Simulation summary

AgCuIn4 (space group Cccm), neutral Cu interstitial, 36-atom cell; r²SCAN; density of electronic states g(E) within roughly 0.4 eV on either side of the Fermi level 0.328 states/eV per atom
HfAg3 intermetallic (space group #129); HSE; theoretical band gap 0.0 eV
Ni15In4Sn intermetallic (space group #123); r²SCAN (remark: doubtful); elastic stiffness constant C44 109.9 GPa; νH 0.307
SrNiF6 (strontium nickel fluoride) (space group #166), (11-20) slab, 7.1 Å thin film; HISS; theoretical band gap 5.1 eV
AgZn2MgCu14Ca6 (space group #160); r²SCAN; atomic volume 17 Å3/atom
Ti3Ga2N (titanium gallium nitride) (space group #213), neutral gallium vacancy defect (Vac_Ga), 24-atom cell, μi = μi(pure element); r2SCAN+SOC; ΔEf 2.5 eV
NbNiCuAl intermetallic (space group #216), neutral aluminum-on-niobium antisite (Al_Nb), 32-atom cell, μi = μi(pure element); r2SCAN+rVV10; ΔEf -0.7 eV
Ag2Zn8Ga (space group C2/m), (001) surface, 12.7 Å film; HSE; density of electronic states g(E) within roughly 0.2 eV on either side of the Fermi level 0.232 states/eV per atom
Y2ScInN4 (yttrium scandium indium nitride) (space group #25), (100) slab, 11.9 Å thin film; GGA-PBEsol; EA 2.5 eV
In2Al3P5 (indium aluminum phosphide) (space group #8), neutral indium-on-phosphorus antisite (In_P) (site 5 of 5), 30-atom supercell; r²SCAN; average outward breathing displacement of the defect's nearest neighbours 0.237 angstrom; maximum host-atom displacement Δr_max 0.269 angstrom
SrAu2P (strontium gold phosphide) (space group #119), (100) slab, 6.5 Å thin film; BEEF-vdW; density of electronic states g(E) within roughly 0.2 eV on either side of the Fermi level 0.514 states/eV per atom
AgSeO3 (space group #11), isolated sheet, 1L nanosheet; optB86b-vdW; density of electronic states g(E) within roughly 0.2 eV on either side of the Fermi level 0.621 states/eV per atom
Cu4Ag4PO5 (space group #5), close dopant pair; HSE; spin polarisation in the vicinity of the Fermi level -26.21 %; largest local magnetic moment (spin contribution) 0.720 Bohr magnetons
CoFeLa2CGe2 (space group #8), (010) slab, 10.1 Å thin film; HSE; vacuum work function 3.7 eV
MgLiCl2Br (space group #11), (001) slab, 9.0 Å thin film; r²SCAN; EA 2.6 eV
MoPAs (space group Cmc21); r²SCAN; unit-cell parameter a 3.204 angstrom; unit-cell parameter b 11.51 angstrom; cell parameter along the c axis 5.154 angstrom; mass density 7.052 g/cc; avg. NN distance rNN 2.354 angstrom; minimum atomic pair distance r_min 2.290 angstrom